DFT results

β-WO3 (Pbcn), H_{i} center | r2SCAN with HSE06 band edges | charge-state transition level (+1/0) referenced to the VBM: 2.88 eV | charge-state transition level (+1/0) under the CBM: 0.00 eV
cubic PbSe2 (Pa-3), H_{i} center | r2SCAN+rVV10 with HSE06 band edges | charge-state transition level (0/−1) referenced to the VBM: 0.01 eV | charge-state transition level (0/−1) under the CBM: 0.91 eV
Ca3Al2Si3O12 (Ia-3d), Si vacancy | HSE06 | charge-state transition level (−3/−4) referenced to the VBM: 4.18 eV | charge-state transition level (−3/−4) under the CBM: 2.89 eV
orthorhombic Si2N2O (Cmc21), (F_{O} + Vac_{Si}) complex | HSE06 (remark: the host may rearrange around F_O–v_Si(0)) | charge-state transition level (0/−1) referenced to the VBM: 2.55 eV | charge-state transition level (0/−1) under the CBM: 4.06 eV